Computed values

When BAl4PSb2As2 (Pm) is calculated with PBEsol, the formation energy is -0.09 eV atom⁻¹.
When NbZr3Hf2N6 (P4mm) is calculated with TPSS, the near-Fermi-level density of states (DOS, window half-width ≈ 0.4 eV) is 0.340 states/eV per atom.
When a neutral Li interstitial defect (Li_i) in Si6Ge5Sn (Pm) (calculated in a cell of 24 atoms) is calculated with mTASK, the computed width of the largest electronic gap close to EF is 1.027 eV and the computed E_gap (HOMO-LUMO) is 0.000 eV.
When the (10-10) surface of HfCu2Al (P63/mmc) (3.6 Å film) is calculated with HSE06 (remark: doubtful: it includes the strain energy of another functional's geometry), the surface energy σ is 2.20 J m-2.
When a (001) surface slab of Se (film thickness ~11 Å) is calculated with rev-vdW-DF2, the length of lattice vector a is 3.835 Å, the b is 12.28 Å, the mean nearest-neighbor separation is 2.423 Å and the thickness excluding van der Waals radii is 9.369 Å.
When Zn substituting for Mn (Zn_Mn) in Pd6MnCr (P4/mmm) (substituted fraction x = 1/4) is calculated with r2SCAN+rVV10, the substitution energy is 0.11 eV.
We ran SevenNet-0 (machine-learned potential) on WTaTi (P3m1) and found that its single-crystal elastic constant C44 is 25.72 GPa, its Poisson's ratio (Voigt–Reuss–Hill average) is 0.433, its longitudinal sound velocity vl (polycrystalline) is 4.201 km s⁻¹, its transverse wave speed cT in a polycrystalline solid is 1.447 km s⁻¹ and its Debye temperature derived from elastic moduli is 190.5 K.
When YPtSn (P-62m) is calculated with HSE06, the near-Fermi-level density of states (DOS, window half-width ≈ 0.2 eV) is 0.255 states/eV per atom.
We ran r2SCAN on Ge substituting for In (Ge_In) in InSc2Se (R-3m) (substituted fraction x = 1/7) and found that its substitution energy is -0.73 eV.
When Bi substituting for Sb (Bi_Sb) in Sc2AsSb (P63/mmc) (substituted fraction x = 1/8) is calculated with HSE06 (remark: doubtful), the near-Fermi-level density of states (DOS, window half-width ≈ 0.4 eV) is 0.139 states/eV per atom.
We ran r2SCAN+SOC on Ag substituting for Mg (Ag_Mg) in Ni3Mg2As (P63/mmc) (substituted fraction x = 1/12) (remark: doubtful: it includes the strain energy of another functional's geometry) and found that its substitution energy is 1.00 eV.
When the Al2IrRu3Ta2(110) surface (P4mm) (10.8 Å slab) is calculated with HISS (remark: doubtful: it includes the strain energy of another functional's geometry), the surface energy σ is 2.31 J m-2.
We ran PET-MAD-S 1.6 (machine-learned potential) on neutral antisite W on the Te sublattice (W_Te) in 2H-WTe2 (24-site supercell, μ_Te at the Te-rich limit) (remark: doubtful: it includes the strain energy of another functional's geometry) and found that its defect formation enthalpy ΔHf is 4.29 eV.
We ran rev-vdW-DF2 on Ti substituting for Zr (Ti_Zr) in ZrSc3Ge2C2 (P3m1) (substituted fraction x = 1/4) and found that its near-Fermi-level density of states (DOS, window half-width ≈ 0.4 eV) is 0.308 states/eV per atom.
When a neutral Ag vacancy in Ba2AgB2O6 (C2/m) (66-atom cell, from the pure elements) is calculated with MACE-MPA-0 (machine-learned potential), the defect formation enthalpy ΔHf is 0.44 eV.
When Br substituting for Se (site 4 of 4) in Pt5SSe4Te5 (P3m1) (1 in 12) is calculated with r2SCAN (remark: doubtful: it includes the strain energy of another functional's geometry), the substitution energy is 0.19 eV.
We ran PBEsol on Mo2ZrHfSi2 (Pmn21) and found that its near-Fermi-level density of states (DOS, window half-width ≈ 0.4 eV) is 0.463 states/eV per atom and its mixing energy relative to HfMoSi and ZrMoSi in the Pnma structure is 0.590 meV per atom.
We ran PBEsol on Ni6Pt3Co5 (P3m1) and found that its bulk elastic modulus is 241 GPa.
When Ga3CoHf3 (C2/m) is calculated with r2SCAN, the length of lattice vector a is 9.882 Å, the b is 3.917 Å, the unit-cell edge length c is 13.12 Å, the density is 11.12 g cm⁻³, the mean nearest-neighbor separation is 2.548 Å and the conventional unit cell angle β is 109.1 deg.
When the Sn3CuAu2(11-20) surface (P6322) (11.1 Å slab) is calculated with HSE06, the computed band-gap energy is 0.00 eV.
We ran PET-OMat-S (machine-learned potential) on Hf substituting for Sc (Hf_Sc) (site 3 of 4) in Ga3Sc5 (C2/m) (substituted fraction x = 1/20) and found that its substitution energy is 0.25 eV.
When the Al3CoRhIr(110) surface (P4mm) (6.2 Å slab) is calculated with HSE06 (remark: doubtful), the total magnetic moment per atom is 0.19 Bohr magnetons per atom.
When Ta2ScK3O9 (P-3m1) is calculated with HSE06, the single-crystal elastic constant C33 is 244.0 GPa, the single-crystal elastic constant C44 is 105.3 GPa and the Poisson's ratio (Voigt–Reuss–Hill average) is 0.256.
We ran r2SCAN on AlBa3O5 (I4/mcm) and found that its length of lattice vector a is 7.221 Å and its unit-cell edge length c is 11.68 Å.